{"compound": "FeO3Sc", "space_group": "Amm2", "system": "in the TiFeO3 lattice", "method": "DFT-HSE06", "remark": "doubtful", "theoretical VBM–CBM gap [eV]": 2.31}
{"compound": "LaRb2Te4Y", "space_group": "P2/m", "method": "r2SCAN+D3(BJ)-ATM", "enthalpy of formation [eV per atom]": -1.72}